r²SCAN predicts that an O atom (bonded to 1 In, 2 Ga and 1 Zn; 4.00 Å from the defect) at interstitial H (charge -1; as a hydroxyl; nearest metals Zn at 2.3 Å, Ga at 2.6 Å, In at 2.7 Å, In at 2.7 Å and In at 2.8 Å) in a-InGaZnO (In:Ga:Zn = 1:2:1) (remark: not checked against measurements; a learned potential made the glass; metals trap two of the electrons, and in HSE06 such forms are almost never as stable as charge +1; includes a lasting rearrangement of the glass; without the cell's charged background, about 0.2 eV higher per unit of positive charge; with the core hole its sign may differ) has an initial-state oxygen 1s core-electron binding energy minus its mean value in the film without defects of 0.01 eV and a ΔEB(O 1s, initial state) with respect to the same site in the defect-free cell of -0.08 eV.

r²SCAN gives an O atom (bonded to 4 Zn; 3.48 Å from the defect) at an O vacancy (charge +2; the missing O was bonded to 1 Ga and 3 Zn; nearest metals Ga at 2.1 Å, Zn at 2.3 Å, Zn at 2.4 Å, Zn at 2.5 Å and Zn at 3.2 Å) in amorphous gallium-zinc oxide (1:2 Ga:Zn) (remark: not checked against measurements; a learned potential made the glass; without the cell's charged background, about 0.2 eV higher per unit of positive charge; with the core hole its sign may differ) an initial-state oxygen 1s core-electron binding energy minus its mean value in the film without defects of 0.19 eV and a ΔEB(O 1s, initial state) with respect to the same site in the defect-free cell of 0.28 eV.

r²SCAN predicts that an O atom (bonded to 1 In and 2 Ga; 3.41 Å from the defect) at an O vacancy holding one H (charge +1; as H on metal; the missing O was bonded to 1 In, 1 Ga and 1 Zn; nearest metals Zn at 1.8 Å, In at 2.0 Å, Ga at 2.5 Å, Ga at 3.3 Å and In at 3.7 Å) in amorphous InGaZnO4 (cooled at 3 K/ps) (remark: not checked against measurements; a learned potential made the glass; without the cell's charged background, about 0.2 eV higher per unit of positive charge; with the core hole its sign may differ) has an initial-state oxygen 1s core-electron binding energy minus its mean value in the film without defects of 0.32 eV and a ΔEB(O 1s, initial state) with respect to the same site in the defect-free cell of -0.18 eV.

r²SCAN predicts that an O atom (neighbours Zn at 1.89 Å (which has 4 O), In at 2.02 Å (4 O), In at 2.11 Å (5 O); 3.56 Å from the defect) at an O vacancy holding one H (charge +1; as H on metal; the missing O was bonded to 1 In, 2 Ga and 1 Zn; nearest metals Ga at 1.8 Å, In at 2.0 Å, Ga at 2.6 Å, Zn at 3.1 Å and Ga at 3.2 Å) in a-InGaZnO (In:Ga:Zn = 3:2:1) (remark: not checked against measurements; a learned potential made the glass; without the cell's charged background, about 0.2 eV higher per unit of positive charge; with the core hole its sign may differ) has an initial-state oxygen 1s core-electron binding energy minus its mean value in the film without defects of 0.13 eV and a ΔEB(O 1s, initial state) with respect to the same site in the defect-free cell of 0.34 eV.

r²SCAN gives an O atom (bonded to 3 Ga; 3.37 Å from the defect) at an O vacancy (charge 0; the missing O was bonded to 3 Ga; nearest metals Ga at 1.5 Å, Ga at 1.7 Å, Ga at 2.9 Å, Ga at 3.0 Å and Zn at 3.5 Å) in amorphous gallium-zinc oxide (5:1 Ga:Zn) (remark: not checked against measurements; a learned potential made the glass; with the core hole its sign may differ) an initial-state oxygen 1s core-electron binding energy minus its mean value in the film without defects of 0.34 eV and a ΔEB(O 1s, initial state) with respect to the same site in the defect-free cell of -0.19 eV.

r²SCAN gives an O atom (bonded to 3 Ga; 2.49 Å from the defect) at an O vacancy (charge +2; the missing O was bonded to 3 Ga; nearest metals Ga at 1.9 Å, Ga at 2.4 Å, Ga at 2.7 Å, Ga at 3.0 Å and Ga at 3.2 Å) in amorphous Ga2O3 (remark: not checked against measurements; a learned potential made the glass; without the cell's charged background, about 0.2 eV higher per unit of positive charge; with the core hole its sign may differ) an initial-state oxygen 1s core-electron binding energy minus its mean value in the film without defects of 0.30 eV and a ΔEB(O 1s, initial state) with respect to the same site in the defect-free cell of 0.17 eV.

r²SCAN predicts that an O atom (bonded to 2 Ga and 2 Zn; 3.67 Å from the defect) at an O vacancy (charge 0; the missing O was bonded to 3 Ga and 1 Zn; nearest metals Ga at 1.4 Å, Ga at 1.8 Å, Ga at 2.4 Å, Zn at 2.5 Å and Ga at 3.7 Å) in amorphous In-Ga-Zn oxide (In:Ga:Zn = 1:4:1) (remark: not checked against measurements; a learned potential made the glass; with the core hole its sign may differ) has an initial-state oxygen 1s core-electron binding energy minus its mean value in the film without defects of 0.55 eV and a ΔEB(O 1s, initial state) with respect to the same site in the defect-free cell of 0.02 eV.

r²SCAN gives an O atom (bonded to 2 In and 1 Zn; 3.94 Å from the defect) at interstitial H (charge -1; as a hydroxyl; nearest metals Zn at 2.4 Å, Zn at 2.4 Å, In at 2.6 Å, Zn at 2.7 Å and In at 2.9 Å) in amorphous indium-zinc oxide (1:5 In:Zn) (remark: not checked against measurements; a learned potential made the glass; it may ionize in a larger cell; metals trap two of the electrons, and in HSE06 such forms are almost never as stable as charge +1; without the cell's charged background, about 0.2 eV higher per unit of positive charge; with the core hole its sign may differ) an initial-state oxygen 1s core-electron binding energy minus its mean value in the film without defects of -0.48 eV and a ΔEB(O 1s, initial state) with respect to the same site in the defect-free cell of -0.20 eV.